First-principles data

1. fourth transition state in the aqueous cleavage of the Si-Si bond of SiHF-Si on an edge of a ten-atom cage cut from silicon and capped with H, as on a (100) face (a cluster model of silicon) by F⁻ with NH4⁺, 3 further explicit waters, etchant at 1 mol/L, its parts already together, associative path; at this point: H transfer: ωB97M-V/SMD//B3LYP-D4 charge of the central Si in Knizia's intrinsic atomic orbital scheme 1.33 e, partial charge on the leaving silicon from intrinsic atomic orbital analysis -0.22 e
2. V_O–NH complex near the m-HfO2(001)/a-SiO2 interface, at a depth of 6.2 Å in amorphous SiO2 from interface 1: TASK (remark: one site in one model; the same calculation in HSE06 missed its lab check) Fermi level above the monoclinic HfO2 VBM at which charge states +1 and 0 have equal formation energy 0.13 eV
3. cubic In2O3, Os-on-In substitution (Os_{In}), In site type: 6 × O at mean 2.19 Å, spin polarization 2 μB at q = +3 and 3 μB at q = +2, metastable minimum used for q = +2: DD-r²SCAN (remark: such values missed their lab check) emission FWHM at 0 K for electron capture in charge state +3 0.54 eV
4. Pca2_1 HfO2 (001) slab in vacuum (4 cation layers), c-axis polarization, 1×2 surface periodicity, positive face gaining and negative face losing 1 O²⁻ per 52 Å²: HSE06 on r²SCAN+rVV10 geometries (remark: not checked against measurements; it may have no barrier to the lower form; only metastable; the k-mesh can miss a band edge) electron affinity from the bulk CBM at the positive polar surface 1.84 eV, depth of the bulk conduction band minimum below the vacuum level of the negative polar face 2.74 eV
5. Fe_i in a-SiCN:H ([H] = 39 at.%), in charge state +2, EF = (E_VBM + E_CBM)/2, averaged over the most favourable site per cell: r²SCAN+rVV10 on r²SCAN geometries (remark: not checked against measurements; the glass is a bond-switching model; the glass settled further in some cells) dissolution energy relative to bulk Fe 3.93 eV, dissolution energy with respect to a free Fe atom -0.95 eV
6. Si(100)-(2×1), with one Cl on each dimer atom, after 3.4 exchanges per nm² of Cl for F, one impact of a neutral 25 eV Ar atom, incident along the normal, on a line that passes 1.55 Å from F 1.5 Å above the top and 1.89 Å from Si at the top, slab at 0 K, depths below the host's highest atom, negative above it: r²SCAN molecular dynamics (remark: one trajectory, not a mean) projectile KE after 1.2 fs 25.02 eV, projectile KE after 7.1 fs 24.95 eV, projectile KE after 13 fs 24.39 eV, projectile KE after 19 fs 22.28 eV, projectile KE after 25.2 fs 19.61 eV, projectile KE after 31.8 fs 18.98 eV
7. NiSi2, close-packed step with a triangular microfacet (type B) between (111) terraces, fluorite structure, unreconstructed, single-layer step: r²SCAN+rVV10 on rescaled PBEsol geometries (remark: this method missed its lab check; not converged with the slab's thickness or the k-mesh) step formation energy β per unit length extrapolated to infinite terrace width from 4.4–14.3 Å wide terraces 96.3 meV/Å
8. cubic SrTiO3 (Pm-3m) with Ta on 6.25% of the Ti sites (1.0×10²¹ cm⁻³), periodic array of neutral dopants, at the undoped r2SCAN lattice, no spin-orbit coupling: r²SCAN (remark: not checked against measurements; forms that distort the whole host were lower) electron–dopant coupling strength (RMS matrix element × cell volume, Δk = 0.80 Å⁻¹, 0.09 eV from the CB edge) 4 eV Å³
9. hydroxylated α-Al2O3(0001), with 15.3 bridging OH per nm², Si atom (in a molecule with no bond to the surface; bonded to H and 3 N) of intact adsorbed SiH(NMe2)3, coverage 0.73 per nm²: HSE06 ΔSCF on r²SCAN+rVV10 geometries (remark: its lab check passed, but had no case like this) binding energy Eb of the silicon 2p3/2 level with respect to the vacuum level of the surface without adsorbates (calibrated to one measured line) 105.38 eV
10. Si0.5Ge0.5(100)-(2×1), with one Cl on each dimer atom, etch step (*Ge)(*GeCl)(*Si)SiCl + H(g) → Si-H-Ge, with the radical bridging the two atoms whose bond has parted (H• breaking the Si-Ge back bond, from the Si side), 1.22 nm² cell: HSE06-D3(BJ)//r²SCAN+rVV10 (remark: not checked against measurements; one random arrangement of the alloy; the product isn't quite the equation's) best-site reaction energy, ΔEr, with the separated reactants as the zero of energy -0.86 eV
11. OH adsorbed on bare tetragonal SrTiO3(001) with TiO2 termination, adsorbed as the whole molecule, 0.83 per square nanometre: r²SCAN+rVV10 (remark: a self-trapped state could be lower; the gap nearly closes, so it's sensitive to the cell and method; the real surface's reconstruction is left out) surface deformation energy 1.29 eV, adsorbate deformation energy 0.01 eV, interaction term of the adsorption energy, with adsorbate and surface in their deformed geometries -3.35 eV, ΔEc,nl on adsorption (nonlocal dispersion term) -0.08 eV, change in vibrational zero-point energy (ZPE) due to adsorption 0.11 eV, highest adsorbate harmonic frequency 3856 1/cm
12. the aqueous cleavage of the Si-O bond of Si(OH)F2-OSiH3 (a cluster model of SiO2) by F⁻, 4 further explicit waters, etchant at 1 mol/L, associative path: LC-ωPBE-D3(BJ)/SMD//B3LYP-D4 (remark: this method missed its lab check) activation free energy at 25 °C (largest rise from the reactants or any earlier minimum) 59.6 kJ mol⁻¹, lg(k/s⁻¹) per bond from Eyring theory at 25 °C and c(etchant) = 1 mol/L 2.3
13. Ge(110), with one H on each top Ge atom, etch step (*Ge)(*GeH)GeF2 + HF(g) + HF(g) → (*Ge)GeF3 + *GeH2 + HF(g) (HF breaking the Ge-Ge chain bond, with a second HF as the proton's relay; once the site has reacted with 1 HF), 1.36 nm² cell: HSE06-D3(BJ)//r²SCAN+rVV10 (remark: r2SCAN+rVV10 missed its lab check on barriers) Ea (from the adsorbed state) 2.13 eV, transition-state energy minus the sum of the isolated reactant energies 1.36 eV, reverse activation energy relative to the adsorbed products 1.32 eV
14. amorphous Ga-Zn oxide (Ga:Zn = 1:1), O atom (bonded to 2 Ga and 1 Zn; 2.79 Å from the defect) (the higher in shift of 2 such) at an O vacancy with one H 3.9 Å away (charge -1; as H on metal; the missing O was bonded to 3 Ga; the metals nearest to the vacant site are Ga at 1.3 Å, Ga at 1.5 Å, Zn at 1.8 Å, Zn at 3.2 Å and Zn at 3.3 Å): r²SCAN (remark: not checked against measurements; a learned potential made the glass; metals trap two of the electrons; without the cell's charged background, about 0.2 eV higher per unit of positive charge; with the core hole its sign may differ) ΔEB(O 1s, initial state) with respect to the pristine-film O average -0.05 eV, initial-state ΔBE(O 1s) vs. the same atom without the defect -0.14 eV
15. the gas-phase dissociative electron attachment e⁻ + Ti(NMe2)3(OSiH3) → Ti(NMe2)2(OSiH3)⁻ + NMe2: r²SCAN-D4//ωB97X-D3(BJ) (remark: not checked against measurements; a ground state's spin is unsure) minimum energy thermochemically required for the reaction at 0 K 3.12 eV
16. SiBrI3(a) → SiI3(a) + Br(a) on the Si-terminated (110) face of Mo5Si3: RPBE//rev-vdW-DF2 (remark: not checked against measurements) reaction energy E_rxn, non-interacting separate adsorbates -0.23 eV